## rhombohedral K2Pb2O3 (R-3m, rhombohedral)
DFT (r2SCAN) results
calculated density: 5.66 g/cm³
formation energy ΔE_cp relative to the most competing phases: 52 meV/atom
crystal binding energy relative to isolated atoms: 3.63 eV atom⁻¹
experiment: K2Pb2O3 (cubic, I213): density = 5.98 g/cm³

## orthorhombic Cs3LuGe3O9 (Cmcm, orthorhombic)
DFT (r2SCAN) results
calculated density: 5.07 g/cm³
formation energy ΔE_cp relative to the most competing phases: 51 meV/atom
crystal binding energy relative to isolated atoms: 4.90 eV atom⁻¹